{"compound": "HfTiNb2O8", "space_group": "I-42m, no. 121", "method": "GGA-PBEsol", "formation energy from the elements [eV/atom]": -2.89}
{"compound": "Ag3MnO3", "space_group": "P42/mnm, no. 136", "method": "PBE+U", "formation energy from the elements [eV/atom]": -0.79}
{"compound": "Ca2SnZrO6", "space_group": "Fm-3m", "method": "GGA-PBE", "formation energy from the elements [eV/atom]": -2.64}
{"compound": "Ti7IrSi8", "space_group": "Pm", "method": "r²SCAN", "remark": "doubtful: it includes the strain energy of another functional's geometry", "formation energy from the elements [eV/atom]": -0.71}